We ran r2SCAN+rVV10 on a surface N atom (bonded to 2 Si, and to Si of the adsorbate; level with the adsorbate-free surface's top heavy atom) beside reacted SiH4 (split into SiH3 (on N) and H (on Si)) on bare β-Si3N4(10-10) (coverage 0.76 per nm²) (remark: other products may be lower) and found that its minimum N–Si bond length is 1.68 Å, its longest N–Si bond is 1.71 Å and its N(surface)-Si(adsorbate) bond distance is 1.75 Å.

We ran r2SCAN+rVV10 on an N atom (in H7NSi3; bonded to 3 Si) of reacted trisilylamine (split into H7NSi3 (on N) and 2 × H (on Al)) on clean AlN(10-10) (at a coverage of 1.08/nm²) (remark: other products may be lower) and found that its minimum N–Si bond length is 1.72 Å, its longest N–Si bond is 1.76 Å and its height z (z = 0 at the top heavy atom of the adsorbate-free surface) is 2.5 Å.